Simulation summary

1. Cu2Ga5O2N (Cc): r²SCAN crystal density 6.28 g cm⁻³, E_compound − E_competing phases 59 meV per atom, energy of cohesion 4.07 eV/atom
2. RhOF (P21/c): r²SCAN crystal density 6.87 g cm⁻³, energy of cohesion 4.31 eV/atom
3. AuCr2SbO4 (P3): r²SCAN+U+rVV10 ΔHf -1.76 eV/atom
4. Rh6SbTe15 (R3): r²SCAN atomic volume 25.0 Å^3/atom
5. NaMo(PO4)F (C2/c): r²SCAN magnetization M 0.00 μ_B/atom
6. Ti3N2 (R-3c): r²SCAN atomic volume 11.1 Å^3/atom
7. CrVO4 (Pmn21): r²SCAN+U ΔHf -2.32 eV/atom
8. MnNb12O11 (I4/mmm): r²SCAN shear elastic modulus 120 GPa, modulus of elasticity 308 GPa
9. Fe3Sb2 (P-6m2): r²SCAN+rVV10 largest local moment 2.81 μ_B, saturation magnetization 1.05 T, abs(P(EF)) 40 %, magnetic energy difference ΔE = E_other − EFM (lowest-energy other order) 22 meV per magnetic atom
10. Ni2GaAlS5 (Pmc21): r²SCAN+rVV10 crystal density 3.85 g cm⁻³, E_compound − E_competing phases 31 meV per atom, energy of cohesion 4.33 eV/atom, electronic DOS g(EF) 0.05 per eV per atom
11. MgW2MoN6 (P63/mmc): r²SCAN B0 319 GPa
12. ScFe3Rh4 (Im-3m): r²SCAN magnetization M 1.64 μ_B/atom
13. LiCa2NiN2 (P42/mnm), (111) surface: r²SCAN γ_surf 1.06 J/m2
14. LiAg2F6 (Pc): r²SCAN ΔHf -1.65 eV/atom
15. LiYZrON2 (R3m): r²SCAN+rVV10 ΔHf -2.25 eV/atom
16. Li2CuVO4 (Pmn21): r²SCAN+U computed band gap 1.55 eV